DFT results

fluorinated monoclinic ZrO2(-111), with 18.0 F per nm², ligand transfer F* + AlCl(CH3)2 → CH3* + AlFCl(CH3), which hands CH3 to a top Zr atom (originally bonded to 5 F and 3 O; already with 2 CH3 in place of as many F), 1.33 nm² cell / rev-vdW-DF2//r²SCAN+rVV10 (remark: not checked against measurements; a surface atom is also pulled from its site; the starting surface has a lower form; the surface is metastable, as it has a lower form) / ΔE_rxn (separated reactants → separated products): 0.98 eV / ΔE from separated reactants to adsorbed products, prior to desorption: -0.89 eV / E_des(product): 1.87 eV
reaction Al(MeCp)Cl2* → AlCl2* + (MeCp)* on Al-terminated D023-ZrAl3(110) / RPBE//rev-vdW-DF2 (remark: this method puts whole depositions too far uphill) / reaction energy relative to isolated adsorbed species, without coadsorbate interactions: -0.09 eV
reaction HCOOH* + F* → HCOO* + HF* on Ir(211) precovered with 12.8 F per nm², A = 1.09 nm² / rev-vdW-DF2 (remark: not checked against measurements; the layer rearranges into a higher form than its reference, and a lower one may exist; an adsorbed state may be short-lived) / reaction energy relative to isolated adsorbed species, without coadsorbate interactions: 0.24 eV
β-Si3N4(0001) (NH2: 6.0/nm², NH: 6.0/nm²), reaction N-Zr(NEtMe)3* + N2H4 → N-Zr(NEtMe)2(NHNH2)* + HNEtMe (co-reactant's ligand exchange; following N-H* + Zr(NEtMe)4 → N-Zr(NEtMe)3* + HNEtMe; the grafted Zr is bonded to one NH and one NH2 of the surface), simulation cell of area 1.50 nm² / r²SCAN+rVV10 (remark: not checked against measurements) / ΔE_rxn (separated reactants → separated products): 0.27 eV / net energy change from isolated reactants to isolated products at the most favorable site examined: -0.42 eV / reaction energy ΔE_r before product desorption, referenced to the separated reactants: 0.11 eV / ΔE_des (gaseous product): 0.16 eV
NH3* + Cl* → NH2* + HCl* on Ti5Si3(0001) (Si/Ti termination) / optB88-vdW//rev-vdW-DF2 (remark: not checked against measurements; the program warned about an electronic state) / reaction energy relative to isolated adsorbed species, without coadsorbate interactions: 2.03 eV
reaction SiOC(CH3)(CHC(CH3)(O))* → acac* + Si* on Sc/Si-terminated ScSi(010) (axes c < a < b), acac: acetylacetonate / optB88-vdW//rev-vdW-DF2 (remark: not checked against measurements) / reaction energy relative to isolated adsorbed species, without coadsorbate interactions: -0.88 eV
OH-terminated α-cristobalite SiO2(101) with 4.9 OH nm⁻² as single silanols, reaction Zn-O-H* + SiCl4 → Zn-O-SiCl3* + HCl (next cycle's ligand exchange; following O-H* + ZnMe2 → O-ZnMe* + CH4 and then O-ZnMe* + H2O → O-Zn(OH)* + CH4; the grafted Zn is bonded to one O and one OH of the surface), simulation cell of area 1.63 nm² / HSE06-D3(BJ)//r²SCAN+rVV10 (remark: not checked against measurements; other bonds change too) / ΔE_rxn (separated reactants → separated products): -0.70 eV / reaction energy ΔE_r before product desorption, referenced to the separated reactants: -0.87 eV / ΔE_des (gaseous product): 0.17 eV
the reaction Al(CH3)3Cl* + Cu* → Al(CH3)2Cl* + Cu(CH3)* on Al/Cu-terminated η2-CuAl(001) (axes b < c < a) / RPBE//rev-vdW-DF2 (remark: this method puts whole depositions too far uphill) / reaction energy relative to isolated adsorbed species, without coadsorbate interactions: -0.66 eV
5-fold site on the GaF3(01-12) surface, ligand transfer F* + AlCl(CH3)2 → Cl* + AlF(CH3)2, which hands Cl to a top Ga atom (originally bonded to 5 F; already with 2 Cl in place of as many F), cell area 2.01 nm² / r²SCAN+rVV10 (remark: not checked against measurements; other bonds change too; the ligand ends on another atom) / ΔE_rxn (separated reactants → separated products): -0.50 eV
vitreous Zn2SiO4, reaction Zn-O + H2 → Zn-H + H-O of one molecule with one Zn-O bond, one typical site with d(Zn–O) = 1.94 Å, CN(attacked Zn) = 4 O, CN(leaving O) = 1 Si + 2 Zn, angles at O = 101° and 134° to this bond / r²SCAN+rVV10 (remark: this method missed its lab check on reaction energies; a learned potential made the glass; other bonds change too; the search is unsure in glasses with a metal; reducing the cations instead may be far more favourable) / ΔE_rxn (vs. free molecule + empty glass, negative = favourable): 1.39 eV
Pt(CH3)F5* dissociation into PtF5* and CH3* on Pt(111) / optB88-vdW//rev-vdW-DF2 (remark: this method puts whole depositions too far uphill) / reaction energy relative to isolated adsorbed species, without coadsorbate interactions: 0.10 eV
reaction Al(hfac)(CH3)2* → Al(hfac)(CH3)* + CH3* on Rh(100), hfac: hexafluoroacetylacetonate / optB88-vdW//rev-vdW-DF2 (remark: this method puts whole depositions too far uphill) / reaction energy relative to isolated adsorbed species, without coadsorbate interactions: -0.70 eV